single oxygen vacancy with an added SH unit near the amorphous SiO2/amorphous InGaZnO4 heterointerface, a-InGaZnO4 side of interface 1, d = 0.8 Å / DFT (r2SCAN) (remark: one site in one model; a metastable level in HSE06; the glass itself may hold the carrier; the passivant doesn't stay bonded at the defect; includes a wider rearrangement of the stack; the same calculation in HSE06 missed its lab check) / transition level above valence band of amorphous InGaZnO4 (+2/+1) 0.34 eV